Computed values

According to r²SCAN, SmTaO4 [P2/c, #13] has a 5d-projected electron count per Sm site in the occupied bands of 1.1, a Sm 5d-band center vs. VBM (occupied states) of -2.75 eV, a 5d-projected electron count per Ta site in the occupied bands of 2.3, a Ta 5d-band center vs. VBM (occupied states) of -3.41 eV, a 2p-projected electron count per O site in the occupied bands of 4.9 and an O 2p-band center vs. VBM (occupied states) of -2.08 eV.